Calculated properties

tetragonal ScAgAl2 (P4/mmm), (100) face by DFT-r2SCAN -> surface energy 1.34 J/m²